| compound | symmetry | case | method | remark | result |
|---|---|---|---|---|---|
| cubic CrAu3 | Pm-3m, no. 221 | - | optB86b-vdW | not the ground state | net magnetic moment μ 0.00 μB per atom |
| MgCdZn3Te5 | R3m | - | r²SCAN | without LO-TO splitting | maximum zone-center phonon frequency (no LO-TO splitting) 282 1/cm |
| Pb2Sn2Se2STe | Cm | +3% biaxial strain in the (001) plane | DD-r2SCANH | - | calculated smallest direct gap 0.716 eV |
| tetragonal MnOsAl | P4/nmm, no. 129 | +2% uniaxial strain parallel to [100] | N12-SX | - | density of electronic states g(E) within roughly 0.2 eV on either side of the Fermi level 0.371 states/eV per atom |